{"formula": "CoPdZrO6", "sg": "P2/c, monoclinic", "xc": "r²SCAN+U", "magnetic moment [μB per atom]": 0.00}
{"formula": "HgReO3", "sg": "P-1", "xc": "r²SCAN+rVV10", "magnetic moment [μB per atom]": 0.02}
{"formula": "Fe3Co3Rh2", "sg": "Amm2, orthorhombic", "xc": "r2SCAN", "magnetic moment [μB per atom]": 2.09}
{"formula": "LaCoC2", "sg": "Amm2, orthorhombic", "xc": "r2SCAN", "magnetic moment [μB per atom]": 0.00}
{"formula": "ZnNbN", "sg": "Pnma, orthorhombic", "xc": "r2SCAN", "magnetic moment [μB per atom]": 0.00}
{"formula": "Hf2TiO5", "sg": "Pca21, orthorhombic", "xc": "r²SCAN+U", "magnetic moment [μB per atom]": 0.00}
{"formula": "CrNiSi", "sg": "Cmcm", "xc": "r2SCAN", "magnetic moment [μB per atom]": 0.00}
{"formula": "FeIrSi", "sg": "Pnma, orthorhombic", "xc": "r2SCAN", "magnetic moment [μB per atom]": 1.01}
{"formula": "SrTh2H6", "sg": "P-3m1, trigonal", "xc": "r2SCAN", "magnetic moment [μB per atom]": 0.00}
{"formula": "BaMgTe2", "sg": "Pnma", "xc": "r²SCAN+rVV10", "magnetic moment [μB per atom]": 0.00}
{"formula": "GaMoSbSe5", "sg": "P21/c, monoclinic", "xc": "r²SCAN+rVV10", "magnetic moment [μB per atom]": 0.00}
{"formula": "HgMoSe2", "sg": "P-6m2, hexagonal", "xc": "r²SCAN+rVV10", "magnetic moment [μB per atom]": 0.00}
{"formula": "LiNb2B6", "sg": "P6/mmm", "xc": "r2SCAN", "magnetic moment [μB per atom]": 0.00}
{"formula": "Sc2WO5", "sg": "P42/m, tetragonal", "xc": "r2SCAN", "magnetic moment [μB per atom]": 0.00}
{"formula": "LiCoTe", "sg": "P4/nmm, tetragonal", "xc": "r2SCAN", "magnetic moment [μB per atom]": 0.00}
{"formula": "NiMnTe", "sg": "F-43m", "xc": "r2SCAN", "remark": "the magnetic order is undecided", "magnetic moment [μB per atom]": 1.67}
{"formula": "CuRuO5", "sg": "P-1, triclinic", "xc": "r²SCAN+rVV10", "magnetic moment [μB per atom]": 0.23}
{"formula": "Ge2ON2", "sg": "P-1, triclinic", "xc": "r2SCAN", "magnetic moment [μB per atom]": 0.00}
{"formula": "Sr2RuIO6", "sg": "P-1", "xc": "r2SCAN", "magnetic moment [μB per atom]": 0.00}
{"formula": "CoPd5Te4", "sg": "I222", "xc": "r2SCAN", "magnetic moment [μB per atom]": 0.10}
{"formula": "GaCrMoTe4", "sg": "P21/m, monoclinic", "xc": "r²SCAN+rVV10", "remark": "the magnetic order is undecided", "magnetic moment [μB per atom]": 0.46}
{"formula": "Ba3CaGeN4", "sg": "P21/c", "xc": "r2SCAN", "magnetic moment [μB per atom]": 0.00}
{"formula": "TiFe2GaC2", "sg": "P63/mmc, hexagonal", "xc": "r2SCAN", "magnetic moment [μB per atom]": 0.00}
{"formula": "BaHgSnTe4", "sg": "I222, orthorhombic", "xc": "r²SCAN+rVV10", "magnetic moment [μB per atom]": 0.00}